First-principles data

Compound & Theory & Shortest Mo-Cl distance (centre to ligand) [Å] & Longest Mo-Cl distance (centre to ligand) [Å] & Mo-As distance (centre to ligand) [Å] & Intrinsic atomic orbital charge on the central Mo [e] & Bader charge on the central Mo [e] \\
\hline
gaseous MoCl5(AsH3) & PBE0-D3(BJ) & 2.217 & 2.310 & 2.710 & 1.15 & 2.05 \\